We ran PBEsol on a neutral H interstitial in Ru3Sn2S2 (space group R-3m) (28-atom cell, from the pure elements) and found that its defect formation energy is -0.1 eV. We ran LDA on the neutral Pb vacancy in orthorhombic PbRb2Te2 (space group Ibam) (30-site supercell, all Δμ = 0 relative to the elemental phases) (remark: doubtful: it includes the strain energy of another functional's geometry) and found that its defect formation energy is 1.1 eV. When the neutral Ti vacancy in tetragonal Co2RhTi (space group P4/mmm) (32-site supercell, all Δμ = 0 relative to the elemental phases) is calculated with rev-vdW-DF2 (remark: doubtful: it includes the strain energy of another functional's geometry), the defect formation energy is 4.4 eV. We ran PET-OMAD-S (machine-learned potential) on a neutral native Sr interstitial in cubic Al4SrY (space group F-43m) (24-site supercell, all Δμ = 0 relative to the elemental phases) and found that its defect formation energy is 5.1 eV. When the neutral O vacancy (site 1 of 2) in orthorhombic Ca2O3V (space group Immm) (36-site supercell, all Δμ = 0 relative to the elemental phases) is calculated with PBEsol, the defect formation energy is 6.0 eV. We ran mBEEF on a neutral native Sn interstitial in tetragonal MgSn2Y (space group I4/mmm) (36-site supercell, all Δμ = 0 relative to the elemental phases) (remark: doubtful: it includes the strain energy of another functional's geometry) and found that its defect formation energy is 1.5 eV. When the neutral In vacancy (site 4 of 5) in orthorhombic AlAs8In7 (space group Pmm2) (32-site supercell, all Δμ = 0 relative to the elemental phases) is calculated with r2SCAN, the defect formation energy is 3.9 eV. We ran r2SCAN on the neutral Ge vacancy in a sheet of GeTe (32-atom supercell, Te-rich conditions) and found that its defect formation energy is 1.5 eV. When a neutral Ge vacancy (site 4 of 14) in Ge7Si (space group Pm) (32-atom cell, Si-rich) is calculated with LDA (remark: doubtful: it includes the strain energy of another functional's geometry), the defect formation energy is 2.4 eV. When the neutral Sc vacancy (site 2 of 2) in monoclinic Sc6Se5Zn (space group C2/m) (36-site supercell, all Δμ = 0 relative to the elemental phases) is calculated with r2SCAN+SOC (remark: doubtful: it includes the strain energy of another functional's geometry), the defect formation energy is 1.7 eV. When a neutral Sr vacancy in Sr2Pd4Zn3In (space group P-4m2) (30-atom cell, from the pure elements) is calculated with OFR2 (remark: doubtful: it includes the strain energy of another functional's geometry), the defect formation energy is 3.4 eV. When the neutral W vacancy in hexagonal MoTe8TiW2 (space group P-6m2) (36-site supercell, all Δμ = 0 relative to the elemental phases) is calculated with HSE06 (remark: doubtful: it includes the strain energy of another functional's geometry), the defect formation energy is 3.8 eV.